Formula	System	Functional	Remark	Result
the aqueous oxidation of the Si-H bond of Si(OSiH3)(SiH3)2-H (a cluster model of silicon's native oxide) by peracetic acid with HF	3 further explicit waters, etchant at 1 mol/L, its parts already together, multistep oxidation	LC-ωPBE-D3(BJ)/SMD//B3LYP-D4	this method missed its lab check; the change with temperature is unreliable	log10 k (Eyring, per bond, k in s⁻¹, 80 °C, 1 M preassociated etchant) -6.6
hydrolysis of the Ge–O bond in the GeO2 cluster model Ge(OH)3-OGe(OH)3 by H2O in aqueous solution	extra explicit H2O: 6, medium: pure water, mechanism: associative	r2SCAN-D4/SMD//B3LYP-D4	this method missed its lab check; the change with temperature is unreliable	decadic logarithm of the Eyring–Polanyi rate per bond in s⁻¹ at 80 °C in neat water 7.9; decadic logarithm of the Eyring–Polanyi rate per bond in s⁻¹ at 160 °C in neat water 6.5